Calculated properties

* V3CuN (Pm-3m), on the lattice of Co3CuN: r2SCAN softest optical mode frequency at q = 0 (negative if unstable) 202.5 cm^-1
* Ge3C (P-6m2): PBEsol softest optical mode frequency at q = 0 (negative if unstable) 49.27 cm^-1
* YInSbAsO8 (I-4m2): PBEsol softest optical mode frequency at q = 0 (negative if unstable) 50.94 cm^-1, average ε∞ 4.221, isotropically averaged refractive index n(λ → ∞) 2.054, ne − no 0.167
* CdI2-type NiO2, applied [1-100]–[0001] shear of +3.6%: LDA (remark: doubtful: it relaxed to a cell whose proportions differ from the given one's by over 8%) softest optical mode frequency at q = 0 (negative if unstable) 511.4 cm^-1
* L12 FePt3, -1.5% uniaxial strain parallel to [110]: PBEsol (remark: not the ground state) softest optical mode frequency at q = 0 (negative if unstable) 106.7 cm^-1
* Si2CN4 (Aea2), -1.2% uniaxial strain along [100]: r2SCAN softest optical mode frequency at q = 0 (negative if unstable) 98.44 cm^-1
* Hf3ScTi4Sb4 (I4mm): r2SCAN softest optical mode frequency at q = 0 (negative if unstable) 65.67 cm^-1
* wolframite NiWO4: r2SCAN (remark: not the ground state) softest optical mode frequency at q = 0 (negative if unstable) 96.29 cm^-1
* Cu2In (Cmcm), at 4 GPa: PET-MAD-S 1.6 (machine-learned potential) softest optical mode frequency at q = 0 (negative if unstable) 87.99 cm^-1
* In3GaN2SbP (Cm): r2SCAN softest optical mode frequency at q = 0 (negative if unstable) 47.41 cm^-1
* RbAgSe (P63/mmc): r2SCAN softest optical mode frequency at q = 0 (negative if unstable) 44.24 cm^-1
* TaNbN (P31m): MACE-MPA-0 (machine-learned potential) softest optical mode frequency at q = 0 (negative if unstable) 111.0 cm^-1
* ordered Mg2Si0.5Ge0.5O4 (F-43m): r²SCAN+D3(BJ)-ATM softest optical mode frequency at q = 0 (negative if unstable) 209.6 cm^-1, average ε∞ 3.025, isotropically averaged refractive index n(λ → ∞) 1.739, ne − no 0.000
* Ti2Au3 (C2/m): HSE06 (remark: doubtful) softest optical mode frequency at q = 0 (negative if unstable) 82.12 cm^-1
* ZrW2N3 (Cm): SevenNet-0 (machine-learned potential) (remark: doubtful: it relaxed to a cell whose proportions differ from the given one's by over 8%) softest optical mode frequency at q = 0 (negative if unstable) 94.38 cm^-1
* Ca4ZnAl (P4/mmm): PBEsol softest optical mode frequency at q = 0 (negative if unstable) 59.12 cm^-1
* RbTaSI4 (C2): r²SCAN+D3(BJ) softest optical mode frequency at q = 0 (negative if unstable) 43.29 cm^-1
* Bi2Te3-type In2Te3 (R-3m), uniaxially strained by +2.4% along [0001], zero transverse strain: rVV10 softest optical mode frequency at q = 0 (negative if unstable) -31.17 cm^-1
* chalcopyrite BeSiN2 (I-42d): PBEsol softest optical mode frequency at q = 0 (negative if unstable) 429.1 cm^-1, average lattice thermal conductivity at 300 K 188.1 W/m-K, lattice thermal conductivity perpendicular to the c axis at 300 K 177.9 W/m-K, lattice contribution to the c-axis thermal conductivity at 300 K 208.4 W/m-K, lattice thermal conductivity (κxx + κyy + κzz)/3 at 300 K with one isotope per element 197.1 W/m-K
* MgZrZn2 (Amm2): PET-OMAD-S (machine-learned potential) softest optical mode frequency at q = 0 (negative if unstable) 96.70 cm^-1
* InAg2Sb (R-3m): r2SCAN softest optical mode frequency at q = 0 (negative if unstable) 46.46 cm^-1
* MnCo4Ga3 (R-3m), -3.6% biaxial strain in the (0001) plane, other dimensions held: SevenNet-0 (machine-learned potential) softest optical mode frequency at q = 0 (negative if unstable) 128.3 cm^-1
* B19 MoIr (Pmma), +2% biaxial strain in the (001) plane, other dimensions held: MACE-MPA-0 (machine-learned potential) softest optical mode frequency at q = 0 (negative if unstable) 97.57 cm^-1
* Au2CuSiTe4 (I-4): r2SCAN softest optical mode frequency at q = 0 (negative if unstable) 29.53 cm^-1